First-principles data

crystal & system & method & remark & transition-state interatomic distance of the In–N bond made in the reaction [Å] & transition-state interatomic distance of the C–H bond made in the reaction [Å] & d(In–C) at the TS (bond cleaved) [Å] & d(N–H) at the TS (bond cleaved) [Å] & lower bound on the imaginary frequency of the transition state [1/cm] \\
\hline
otherwise clean InN(10-10) surface & reaction In(CH3)3(g) + NH2* → NH(In(CH3)2)* + CH4(g) (exchange with a surface group; the two bonds swap partners) at a surface In atom, a neighbouring N bears H, 1.61 nm² cell & r2SCAN+rVV10 & other bonds change too; the surface rearranged as it relaxed & 3.28 & 1.35 & 2.51 & 1.42 & 1277 \\